DFT results

Within TASK on r2SCAN geometries, W-doped SnO2 (P42/mnm, 3.12% of Sn sites substituted, 8.6×10²⁰ cm⁻³) (periodic charge-neutral doping, pristine r2SCAN lattice constants, SOC not included) (remark: the same calculation in HSE06 missed its lab check; the Fermi level is uncertain; dopant states pin the Fermi level, so the carrier count is an estimate) is found to have a Fermi level above the valence band edge of 3.482 eV and a rise of the absorption edge of 0.950 eV. Within TASK on r2SCAN geometries, the P6₃mc phase of ZnO with 1.39% of its zinc atoms replaced by silicon (5.9×10²⁰ cm⁻³) (periodic charge-neutral doping, pristine r2SCAN lattice constants, SOC not included) (remark: the same calculation in HSE06 missed its lab check) is found to have a Fermi level above the valence band edge of 3.121 eV, a rise of the absorption edge of 1.197 eV, an optical effective mass of the electrons of 0.461 m_e and a unscreened plasma energy of 1.88 eV. Within DFT (r2SCAN), In2O3 (Ia-3) with Sn on 6.25% of the In sites (1.9×10²¹ cm⁻³) (periodic array of neutral dopants, site beside 6 O, at the undoped r2SCAN lattice, site symmetry -3, no spin-orbit coupling) (remark: the same calculation in HSE06 missed its lab check; another form is close in energy, and other methods may prefer it) is found to have a Fermi level above the valence band edge of 3.269 eV, a rise of the absorption edge of 1.647 eV, an optical effective mass of the electrons of 0.463 m_e and a unscreened plasma energy of 2.39 eV.